Computed values

Within OFR2, WRuCoNi (Pmmm, #47) (biaxially strained by +2% in the (001) plane) is found to have a density of states N(E) averaged over approximately EF ± 0.2 eV of 0.700 states/eV per atom, a ⟨vF⟩ of 3.012 10⁵ m/s, a spin polarization P close to the Fermi level of -5.52 % and a maximum spin magnetic moment on a single atom of 0.830 μ_B.

TaCu3 (P4/mmm, #123) was studied in LDA+SOC, where its density of states N(E) averaged over approximately EF ± 0.2 eV equals 0.683 states/eV per atom and its ⟨vF⟩ equals 4.609 10⁵ m/s.

FePdPt2 (P4/mmm, #123) (ε_[110] = +1.5%, uniaxial) was studied in LDA+SOC, where its density of states N(E) averaged over approximately EF ± 0.2 eV equals 1.211 states/eV per atom, its maximum spin magnetic moment on a single atom equals 3.069 μ_B and its maximum absolute local orbital moment equals 0.088 μ_B.

Within PBEsol, NbMo4 (R-3m, #166) (in the VMo4 lattice) is found to have a density of states N(E) averaged over approximately EF ± 0.2 eV of 0.487 states/eV per atom.

Within HSE06, TaRh2 (Cmmm) (-1.6% biaxial strain in the (001) plane) is found to have a density of states N(E) averaged over approximately EF ± 0.2 eV of 0.331 states/eV per atom, a strain energy per atom of 10.62 meV atom⁻¹ and an average in-plane stress (tensile positive) of -7.312 GPa.

WTa2S5Te (P3m1, #156) was studied in rVV10+SOC, where its density of states N(E) averaged over approximately EF ± 0.2 eV equals 0.702 states/eV per atom.

Y2ZrP3 (I4/mmm, #139) was studied in PBEsol, where its density of states N(E) averaged over approximately EF ± 0.2 eV equals 0.260 states/eV per atom, its polycrystalline shear modulus in the Voigt-Reuss-Hill approximation equals 72.25 GPa, its modulus of elasticity (Hill average) equals 177.3 GPa, its second-order elastic constant C11 equals 197.3 GPa, its second-order elastic constant C12 equals 97.34 GPa and its second-order elastic constant C13 equals 28.11 GPa.

TiMo5IrAg (Pmm2, #25) was studied in LDA, where its density of states N(E) averaged over approximately EF ± 0.2 eV equals 1.103 states/eV per atom.

Pd4InGaAl4 (C2/m, #12) (ε_[001] = -3%, uniaxial) was studied in HISS, where its density of states N(E) averaged over approximately EF ± 0.2 eV equals 0.201 states/eV per atom, its strain energy per atom equals 7.826 meV atom⁻¹ and its σ_uniaxial (tensile > 0) equals -5.153 GPa.

Au3Ge (Pm-3m, #221) was studied in LDA, where its density of states N(E) averaged over approximately EF ± 0.2 eV equals 0.279 states/eV per atom, its polycrystalline shear modulus in the Voigt-Reuss-Hill approximation equals 14.03 GPa, its modulus of elasticity (Hill average) equals 40.86 GPa, its second-order elastic constant C11 equals 164.0 GPa, its second-order elastic constant C12 equals 149.7 GPa and its second-order elastic constant C44 equals 22.03 GPa.

Within HSE06, Zr3NbN4 (I4/mmm, #139) is found to have a density of states N(E) averaged over approximately EF ± 0.2 eV of 0.334 states/eV per atom.

Within HSE06, In2S (P-3m1) is found to have a density of states N(E) averaged over approximately EF ± 0.2 eV of 0.257 states/eV per atom and a ⟨vF⟩ of 6.880 10⁵ m/s.